{"compound": "Al(CH₃)₃ on the (111) surface of rhodium precovered with 7.0 CH₃ species per nm²", "system": "slab area 1.01 × 10⁻¹⁴ cm² per cell", "method": "optB88-vdW//rev-vdW-DF2", "remark": "the same calculation in rev-vdW-DF2 missed its lab check on clean surfaces", "Ead (negative = bound) [eV]": -0.82}
{"compound": "substitutional K atom occupying the Li site at the (112̄0) wall between 180° domains in R3c LiNbO₃", "system": "on the Y wall with the defect in charge state 0 at (0.25, 0.25, 0.25) of the paraelectric parent's rhombohedral cell, one defect every 82 Å² of wall", "method": "r²SCAN+rVV10", "smallest K bond length, most stable domain-wall configuration [Å]": 2.32, "Bader atomic charge of K in the minimum-energy configuration at the domain wall [e]": 0.79, "minimum K bond length in the lower-energy domain [Å]": 2.31, "net Bader charge of K in the lower-energy domain [e]": 0.79}
{"compound": "reaction C6H6* → CHCHCHCHCHCH* on Co(0001)", "method": "optB88-vdW//rev-vdW-DF2", "remark": "not checked against measurements", "ΔEr (each adsorbed species calculated separately) [eV]": 0.63}
{"compound": "indium gallium zinc oxide (InGaZnO₄)", "space_group": "P2/m, #10", "system": "(Hᵢ–Oᵢ) defect complex, Ga and Zn in ordered rows, +1 charge state, oxygen site bonded to 1 Ga at 1.94 Å and 3 In at 2.21–2.23 Å", "method": "r2SCAN", "Bader atomic charge at a single O site (distance to defect centre: 3.4 Å) [e]": -1.28, "Bader atomic charge at a single O site (distance to defect centre: 3.5 Å) [e]": -1.30, "Bader atomic charge at a single O site (distance to defect centre: 4.0 Å) [e]": -1.28, "Bader atomic charge at a single Zn site (distance to defect centre: 4.1 Å) [e]": 1.31, "Bader atomic charge at a single O site (distance to defect centre: 4.2 Å) [e]": -1.29}
{"compound": "Yb-doped tetragonal (P42/nmc) HfO₂ with Yb on 6.25% of cation sites and compensating vacancies on 1.56% of O sites", "system": "no applied stress, one SQS realization with cell contents Hf₃₀Yb₂O₆₃", "method": "HSE06", "remark": "not checked against measurements; the tetragonal cell is distorted, and is tetragonal only on average; 4f levels left out", "theoretical bandgap (counting any defect levels) [eV]": 6.03}
{"compound": "gaseous NiCl2(SMe2)⁺", "system": "doublet, cation of: dichloro(dimethyl sulfide)nickel", "method": "B2GP-PLYP-D3(BJ)//ωB97X-D3(BJ)", "remark": "a ground state's spin is unsure", "change in electronic energy from doublet to quartet [eV]": -0.01}
{"compound": "vacuum-separated HfO₂ (100) slab containing 8 cation planes and constructed from the non-centrosymmetric orthorhombic structure (space group Pca2_1)", "system": "in-plane variable-cell relaxation, area A taken as cut, bare surfaces, polar axis ∥ [001]", "method": "one-shot HSE06 on r²SCAN+rVV10 orbitals and geometries", "remark": "not checked against measurements; the k-mesh can miss a band edge", "ionization energy averaged over both surfaces [eV]": 8.82, "electron affinity E_vac − EC (avg. of both sides) [eV]": 2.94, "theoretical bandgap (counting any surface states) [eV]": 5.88}
{"compound": "aqueous conversion of [Co(C2H4NO2)(OH)(H2O)3] (octahedral, quartet, ligand bound by 1 amine N and 1 carboxyl O) to [Co(C2H4NO2)(OH)(H2O)] (tetrahedral, quartet, ligand bound by 1 amine N and 1 carboxyl O)", "system": "balanced by liquid water; ligand, in any protonation state: glycinate", "method": "LC-ωPBE-D3(BJ)/SMD//B3LYP-D4 with no outer waters", "remark": "not checked against measurements", "Gibbs energy change under standard-state conditions at 25 °C [kJ mol⁻¹]": -11.5}